Simulation summary

r2SCAN+rVV10 gives NaLiScMnSe₄ [P2/m] (remark: doubtful: it includes the strain energy of another functional's geometry) an alloy formation enthalpy from the P2/m parent compounds Li₂ScMnSe₄ and Na₂ScMnSe₄ of 16.87 meV/atom.